Simulation summary

Q: What does r2SCAN give for one H substituting for O in amorphous In-Sn-Zn oxide (In:Sn:Zn = 3:1:2) (no. of sampled sites that can trap electrons: 12, Fermi level position: CBM) (remark: a learned potential made the glass; not checked against measurements)?
A: The share of sites most stable in charge state +1 is 100 %.